Crystal; Space group; Method; Result
TlV3O12Se2; P6_3, hexagonal; r2SCAN+rVV10; "band-gap shift per unit pressure -10.7 meV/GPa; computed band gap volume deformation potential 0.43 eV; computed hydrostatic deformation potential of the lowest direct gap (dE/d ln V) 0.39 eV; inverse volume compressibility 39.8 GPa"
Cr3GaTe6; P3m1, trigonal; r2SCAN+rVV10; cell volume per atom 27.3 Å^3/atom